| Compound | Symmetry | Theory | Calculated band gap [eV] |
|---|---|---|---|
| Bi2InS4Cl | C2/m | HSE06 | 2.34 |